First-principles data

Within DFT-r2SCAN, Sr2AuAl (space group R3m) is found to have a resistivity at 300 K of 35 μΩ cm. Within DFT-PBEsol, tungsten zirconium titanium nitride (WZrTi$_2$N$_4$) (space group Pmm2, no. 25) is found to have a resistivity at 300 K of 32 μΩ cm. barium cobalt rhodium germanide (BaCoRhGe$_2$) (space group I$\bar{4}$m2, no. 119) was studied in DFT-r2SCAN, where its resistivity at 300 K equals 21 μΩ cm. intermetallic Y$_5$Ga (space group P4/mmm, no. 123) was studied in DFT-PBEsol, where its resistivity at 300 K equals 80 μΩ cm. intermetallic TiAgSn (space group P6$_3$/mmc, no. 194) was studied in DFT-PBEsol, where its resistivity at 300 K equals 68 μΩ cm. intermetallic Rh$_5$Pd (space group P4/mmm, no. 123) was studied in DFT-r2SCAN, where its resistivity at 300 K equals 9 μΩ cm. Within DFT-PBEsol, W2TaMo3 (space group P2/m) is found to have a resistivity at 300 K of 5 μΩ cm. hafnium tantalum aluminum carbide (Hf$_3$TaAl$_2$C$_2$) (space group P3m1, no. 156) was studied in DFT-PBEsol, where its resistivity at 300 K equals 23 μΩ cm. hafnium zirconium niobium nitride (Hf$_3$ZrNb$_2$N$_6$) (space group P$\bar{6}$m2, no. 187) was studied in DFT-PBEsol, where its resistivity at 300 K equals 38 μΩ cm. intermetallic TaNbW$_2$ (space group Imm2, no. 44) was studied in DFT-r2SCAN, where its resistivity at 300 K equals 8 μΩ cm. intermetallic Sc$_2$HfPd (space group P4/mmm, no. 123) was studied in DFT-PBEsol, where its resistivity at 300 K equals 43 μΩ cm. intermetallic ZrPtZn (space group Cmcm, no. 63) was studied in DFT-r2SCAN, where its resistivity at 300 K equals 39 μΩ cm. Within DFT-PBEsol, intermetallic V$_3$Mo$_2$Ru (space group P4/mmm, no. 123) is found to have a resistivity at 300 K of 10 μΩ cm. Zr2CN (space group P4mm) was studied in DFT-r2SCAN, where its resistivity at 300 K equals 18 μΩ cm. AgCuSb (space group F-43m) was studied in DFT-r2SCAN, where its resistivity at 300 K equals 9 μΩ cm. Zr$_2$CO (space group R$\bar{3}$m, no. 166) (at 2 gigapascals) was studied in DFT-PBEsol, where its resistivity at 300 K equals 14 μΩ cm. Within DFT-r2SCAN, TiPdTe4 (space group P-3m1) is found to have a resistivity at 300 K of 83 μΩ cm. Within DFT-r2SCAN, intermetallic Sr$_2$ZnGa$_3$ (space group Pmm2, no. 25) is found to have a resistivity at 300 K of 36 μΩ cm. LiGaSn (space group Fmmm) was studied in DFT-PBEsol, where its resistivity at 300 K equals 30 μΩ cm. Within DFT-r2SCAN, Sc2AsSe (space group P4/mmm) is found to have a resistivity at 300 K of 21 μΩ cm. intermetallic ZrAg$_2$In (space group F$\bar{4}$3m, no. 216) was studied in DFT-r2SCAN, where its resistivity at 300 K equals 35 μΩ cm. Within DFT-r2SCAN, intermetallic WNb$_2$Mo$_5$ (space group I4/mmm, no. 139) is found to have a resistivity at 300 K of 5 μΩ cm. Measurements on Ta (Im-3m) find a resistivity of 13.5 μΩ cm (body-centered cubic, 293 K). Within DFT-r2SCAN, bcc Ta is found to have a resistivity at 300 K of 14 μΩ cm. Within DFT-r2SCAN, platinum germanide (Pt$_2$Ge) (space group I4/mmm, no. 139) (constrained to the Pt$_2$Si lattice) is found to have a resistivity at 300 K of 5 μΩ cm. monoclinic WP$_2$ (under +1.8% shear between [100] and [010]) was studied in DFT-PBEsol, where its resistivity at 300 K equals 45 μΩ cm. Within DFT-PBEsol, intermetallic MgPd$_2$Ag (space group Fm$\bar{3}$m, no. 225) is found to have a resistivity at 300 K of 4 μΩ cm. Within DFT-r2SCAN, intermetallic TiMoCu (space group P4/nmm, no. 129) (-0.75% equibiaxial strain in (100)) is found to have a resistivity at 300 K of 13 μΩ cm. zirconium aluminum carbide (Zr$_3$AlC$_2$) (space group P6$_3$/mmc, no. 194) (constrained to the Ti$_3$AlC$_2$ lattice) was studied in DFT-r2SCAN, where its resistivity at 300 K equals 34 μΩ cm. CaMgAgGa (space group F-43m) was studied in DFT-r2SCAN, where its resistivity at 300 K equals 23 μΩ cm. Within DFT-PBEsol, BaAuGaSn2 (space group I4mm) is found to have a resistivity at 300 K of 18 μΩ cm. intermetallic LaCoIn$_5$ (space group P4/mmm, no. 123) was studied in DFT-r2SCAN, where its resistivity at 300 K equals 15 μΩ cm. Experimentally, unstrained TiC (Fm-3m) has a resistivity of 60 μΩ cm (298 K). rock-salt TiC (space group Fm-3m) (+0.75% uniaxial strain along [001]) was studied in DFT-PBEsol, where its resistivity at 300 K equals 13 μΩ cm.